Formula; Space group; Case; Functional; Remark; Ballistic conductance per width [G₀/nm]; Ballistic conductance per cross-sectional area [×10¹⁵ S/m²]; Ratio to the bulk's ballistic conductance per area; Ratio to the bulk's conductivity (at the same constant relaxation time)
TaN; Fm-3m; free-standing (100) slab, 3.08 nm thick,, 14 atomic layers, 300 K, current along [001]; RPBE on rescaled r2SCAN geometries; "not checked against measurements; partly reconstructed from the ideal cut"; 50.9; 1.27; 0.874; 0.765